Computed values

[LAK on r2SCAN geometries] InGaZnO4 in a low-density amorphous state at 5.24 g/cm³, Ga atom (bonded to 4 O; 3.98 Å from the defect) at an O vacancy holding one H (charge -1; as H on metal; the missing O was bonded to 2 In and 2 Zn; nearest metals In at 1.7 Å, Zn at 1.8 Å, In at 2.1 Å, Zn at 2.3 Å and Ga at 3.4 Å) (remark: such values missed their lab check; a learned potential made the glass; it may ionize in a larger cell; metals trap two of the electrons, and in HSE06 such forms are almost never as stable as charge +1): quadrupole interaction constant C_Q of the ⁷¹Ga nucleus = 5.4 MHz
[HSE06] WO3 [No. 14], Ru substituting for W (Ru_W): r_min(Ru–O), charge state q = +2 = 1.68 Å, off-centre displacement of the Ru atom at charge +2 = 0.13 Å, r_min(Ru–O), charge state q = +1 = 1.67 Å, off-centre displacement of the Ru atom at charge +1 = 0.07 Å, r_min(Ru–O), charge state q = 0 = 1.70 Å, off-centre displacement of the Ru atom at charge 0 = 0.11 Å
[transition-state theory on rev-vdW-DF2//r2SCAN+rVV10] Si(110), with one H on each top Si atom, reaction Si-H* + SiH3Cl → Si-SiH2Cl* + H2, 1.25 nm² cell, gas at 10 Pa (remark: this method missed its lab check on sticking probabilities; with estimated vibrations): log10 of the rate constant from the adsorbed state in s⁻¹ at 250 °C = -8.0
[r²SCAN] interstitial hydrogen in amorphous gallium zinc oxide (Ga:Zn = 1:1), OH species in charge state -1, O–Ga bond length 1.86 Å, O–Zn bond length 1.94 Å, nonbonded H···O 1.71 Å to the next O (remark: a learned potential made the glass; this method's wavenumbers just missed their lab check): harmonic O-H stretching frequency = 3318 cm^-1, O–H distance = 0.983 Å, net atomic charge of H from Bader analysis = 0.62 e
[RPBE on PBEsol geometries] Cu [No. 225], Ag on Cu's site at the 1/2⟨110⟩ 60° dislocation, Burgers vector b = 1/2⟨110⟩, ξ = ⟨110⟩, glide on (111), linear defect density of 1 per 7.6 Å (remark: the same calculation in r2SCAN missed its lab check): dislocation binding energy Eb (Eb > 0 means attraction) = 0.24 eV
[LAK on r2SCAN geometries] a-GaZnO (Ga:Zn = 1:2), O atom (bonded to 2 Ga and 2 Zn; 3.69 Å from the defect) at an O vacancy holding two H (charge +2; as one H on metal and a hydroxyl; the missing O was bonded to 1 Ga and 3 Zn; nearest metals Ga at 1.9 Å, Zn at 1.9 Å, Zn at 2.1 Å, Zn at 2.8 Å and Zn at 3.3 Å) (remark: such values missed their lab check; a learned potential made the glass): C_Q (e²qQ/h) of ¹⁷O = 3.60 MHz
[r2SCAN+rVV10] AlN(10-10), with one NH2 on each top Al and one H on each top N, loss peak (mostly the symmetric N-H stretch of weakly hydrogen-bonded NH2 bonded to Al) in the infrared difference spectrum (after less before, reacting groups only, field normal to the surface, 20 cm-1 line width) of the step N-H* + HfCl4 → N-HfCl3* + HCl, 0.9 nm² cell (remark: not checked against measurements; noisy force constants; the product may have lower forms): equivalent single-line IR intensity of the bleach (peak-height basis, per cell) = 1.2 km/mol
[rev-vdW-DF2] NH3 on Mo(110) with 8.9 preadsorbed Cl atoms per nm², surface cell area 1.12 nm² (remark: the layer rearranges into a higher form than its reference, and a lower one may exist): shortest interfacial N–Mo bond, adsorbate N to surface Mo = 2.26 Å, nitrogen–hydrogen bond length in the adsorbate = 1.03 Å
[ωB97M-V//r2SCAN+rVV10] SiMe3(NMe2) adsorbed on bare monoclinic HfO2(001), intact molecule, surface coverage 0.95 nm^-2 (remark: not checked against measurements; the surface is metastable, as it has a lower form; a bond of the surface opens): binding energy to the surface (negative if bound) = -1.71 eV
[rev-vdW-DF2] SiH2F(a) → SiHF(a) + H(a) on the Si-terminated (111) face of TiSi2, Strukturbericht C54 (remark: this method missed its lab check): activation energy from the adsorbed reactant = 0.20 eV
[r²SCAN] N on Si's site with added H near the interface of HfO2/SiO2 on Si0.75Ge0.25(001) strained to Si, 2.7 Å into Si0.75Ge0.25 from interface 1 (top (001) face of Si0.75Ge0.25, in contact with SiO2) (remark: one site in one model; not checked against measurements): passivation reaction energy relative to H2 molecules, with the Fermi level at Si0.75Ge0.25 midgap (negative if exothermic) = -0.78 eV
[B2GP-PLYP-D3(BJ)//ωB97X-D3(BJ)] electron-impact cracking of GaBr2I gas to GaBrI⁺ + Br + 2e⁻ (remark: not checked against measurements): thermochemical threshold at 0 K = 10.98 eV